{"compound": "Ga4As2O9", "space_group": "P2/m", "method": "r2SCAN", "density [g/cm³]": 5.23, "energy above competing phases [meV/atom]": 41, "cohesive energy [eV/atom]": 4.62}